vapor-phase ligand metathesis of ZrCl4 with SiH2Cl2 giving ZrHCl3 and SiHCl3
functional: ωB97M-V//ωB97X-D3(BJ)
remark: not checked against measurements
298 K reaction enthalpy: 99.9 kJ mol⁻¹
Gibbs free energy of the products relative to the reactants at 100 °C and 1 bar: 96.3 kJ mol⁻¹
Gibbs free energy of the products relative to the reactants at 200 °C and 1 bar: 95.0 kJ mol⁻¹
Gibbs free energy of the products relative to the reactants at 300 °C and 1 bar: 93.5 kJ mol⁻¹
Gibbs free energy of the products relative to the reactants at 400 °C and 1 bar: 92.0 kJ mol⁻¹

diffusion of O toward the bulk at the Al/Sc-terminated Al3Sc(111) surface, 1.1 oxygen atoms nm⁻², surface to subsurface (depth ≤ 2.15 Å), most stable site in each region
functional: RPBE on rescaled rev-vdW-DF2 geometries
remark: not checked against measurements
effective barrier for the overall process, ZPE not included: 1.66 eV